DFT results

Calculations on RbLiGeF6 in P312 (+3% (11-20) biaxial strain, out-of-plane dimension fixed) with PBEsol+D3 yield a total energy per atom referenced to zero strain of 5.918 meV atom⁻¹ and a half-trace of the in-plane stress tensor (compression negative) of 1.928 GPa.